Calculated properties

Calculations on ordered Ba$_{1.5}$Sr$_{0.5}$IrO$_{4}$ (Amm2, #38) with DFT-LDA (remark: doubtful: it includes the strain energy of another functional's geometry) yield an excess enthalpy over a mechanical mixture of I4/mmm Ba$_{2}$IrO$_{4}$ and I4/mmm Sr$_{2}$IrO$_{4}$ of 5.522 meV per atom.